Simulation summary

crystal & symmetry & system & theory & remark & result \\
\hline
TaAl5 & P4/mmm & - & DFT-HSE06 & - & theoretical band-gap energy 0.00 eV \\
tetragonal ZnAg2SnTe4 & I-42m & - & r²SCAN+rVV10 & - & atomic volume 31.6 Å³/atom \\
cubic Rh2CuV & Fm-3m & using the Rh2CuPb cell parameters & DFT-r2SCAN & - & lowest optical phonon frequency at Γ (imaginary shown as negative) 77.44 cm^-1 \\
rhombohedral Sr3Ca3SiS8 & R-3m & - & DFT-r2SCAN & without LO-TO splitting & maximum zone-center phonon frequency (no LO-TO splitting) 323 cm^-1 \\